Calculated properties

compound	method	remark	result
F substitutional at the Se site of freestanding single-layer 2H-WSe2	DFT-HSE06	a lower bound, as the guest's own compounds aren't counted; not checked against measurements	E_f (q = 0, W-rich, μ_F from F2 gas) -1.12 eV; E_f (q = 0, Se-rich, μ_F from F2 gas) -0.15 eV
W vacancy next to an sulfur vacancy in free-standing monolayer 2H-WS2	rev-vdW-DF2	not checked against measurements	ΔE_f(D⁰) with bcc W and α-S reservoirs 7.56 eV; formation energy of the neutral defect under W-rich conditions 6.31 eV; formation energy of the neutral defect under S-rich conditions 5.06 eV